DFT results

According to r²SCAN, MgZnS2 (P3m1) has a V/N of 19.3 Å^3/atom.